Computed values

When Ru(10-11) grown on CaAl4O7(110), lattice match 2 is calculated with r2SCAN+rVV10, the minimum interfacial distance is 2.06 Å and the interface dipole potential is 1.19 eV.
When Au(110) grown on CsCl(110) is calculated with r2SCAN+rVV10, the minimum interfacial distance is 2.67 Å and the interface dipole potential is 1.92 eV.
When LuPO4(100) grown on Si(111) is calculated with r2SCAN+rVV10, the minimum interfacial distance is 1.89 Å.
When Pm-3m HoHg(111) on P63mc AlN(10-10), fit 2 is calculated with r2SCAN+rVV10, the minimum interfacial distance is 2.25 Å and the interface dipole potential is 0.237 eV.
We ran r2SCAN+rVV10 on TiIr3(110) grown on AlP(110) and found that its minimum interfacial distance is 2.18 Å and its interface dipole potential is -0.0668 eV.
We ran r2SCAN+rVV10 on Ia-3 Lu2O3(100) on P41212 SiO2(001) and found that its minimum interfacial distance is 1.61 Å.
When Li(100) grown on LiCl(100) is calculated with r2SCAN+rVV10, the minimum interfacial distance is 2.49 Å and the interface dipole potential is 1.02 eV.
When Ni(100) grown on t-ZrO2(100), lattice match 3 is calculated with r2SCAN+rVV10, the minimum interfacial distance is 2.03 Å and the interface dipole potential is 1.62 eV.
We ran r2SCAN+rVV10 on TiN(100) grown on MgO(100) and found that its minimum interfacial distance is 2.14 Å and its interface dipole potential is 1.14 eV.
When Pd13Te3(110) grown on KCl(100), lattice match 2 is calculated with r2SCAN+rVV10, the minimum interfacial distance is 2.49 Å and the interface dipole potential is 1.70 eV.
When Ti(10-10) grown on BP(100) is calculated with r2SCAN+rVV10, the minimum interfacial distance is 2.16 Å.
We ran r2SCAN+rVV10 on NaBr(100) grown on cubic C(110), lattice match 4 and found that its minimum interfacial distance is 3.26 Å.
We ran r2SCAN+rVV10 on Co2FeAl(110) grown on SrHfO3(001), lattice match 2 and found that its minimum interfacial distance is 1.91 Å and its interface dipole potential is 1.57 eV.
When Y4C5(100) grown on KH(110) is calculated with r2SCAN+rVV10, the minimum interfacial distance is 2.23 Å and the interface dipole potential is 2.26 eV.
When TiSi(210) grown on cubic C(100), lattice match 2 is calculated with r2SCAN+rVV10, the minimum interfacial distance is 1.96 Å and the interface dipole potential is -1.20 eV.
When Fd-3m ZnCr2O4(111) on P3121 GeO2(10-10) is calculated with r2SCAN+rVV10, the minimum interfacial distance is 1.80 Å.
We ran r2SCAN+rVV10 on Au(111) grown on cubic ZnS(110), lattice match 2 and found that its minimum interfacial distance is 2.46 Å and its interface dipole potential is 0.105 eV.
When NiSi2(110) grown on HgPo(110) is calculated with r2SCAN+rVV10, the minimum interfacial distance is 2.67 Å.
We ran r2SCAN+rVV10 on Cu(111) grown on BAs(111)A, lattice match 2 and found that its minimum interfacial distance is 2.17 Å and its interface dipole potential is 0.912 eV.
We ran r2SCAN+rVV10 on Pd2B(101) grown on ScAl3N4(010) [wurtzite (11-20)] and found that its minimum interfacial distance is 2.17 Å and its interface dipole potential is 1.36 eV.
We ran r2SCAN+rVV10 on Cu(110) grown on TlBiS2(0001) and found that its minimum interfacial distance is 2.58 Å and its interface dipole potential is 0.783 eV.
When Pm-3m HfRu(110) on Pm-3m BaSnO3(100), fit 3 is calculated with r2SCAN+rVV10, the minimum interfacial distance is 2.03 Å and the interface dipole potential is 0.782 eV.
We ran r2SCAN+rVV10 on hexagonal Co(0001) grown on t-HfO2(101) and found that its minimum interfacial distance is 2.02 Å and its interface dipole potential is 0.575 eV.
We ran r2SCAN+rVV10 on KZnF3(100) grown on PdP2O6(010), lattice match 2 and found that its minimum interfacial distance is 2.03 Å.